DFT results

## trirutile magnesium bismuthate(110), on: anion
DFT (r2SCAN) results
CH3 adsorption energy at an anion site: -1.55 eV

## Ta13O33(10-1) [C2, #5], on: anion
DFT (r2SCAN) results
CH3 adsorption energy at an anion site: -0.87 eV